First-principles data

Q: What does TASK give for PtAuCuIn(100) [I-4m2, no. 119] (9.9-Å-thick slab) (remark: doubtful)?
A: The density of states within about 0.2 eV of the Fermi energy is 0.336 states/eV per atom.

Q: What does vdW-DF-C09 give for a neutral Sr vacancy (site 3 of 3) in Sr4Bi2O [P21/m] (28-atom cell, from the pure elements) (remark: doubtful: it includes the strain energy of another functional's geometry)?
A: The formation enthalpy is 3.70 eV.